First-principles data

- Ga2AsBi (R3m, No. 160), Te on the As site, on 1 of 13 sublattice sites: MACE-MPA-0 (machine-learned potential) ΔE_sub 0.01 eV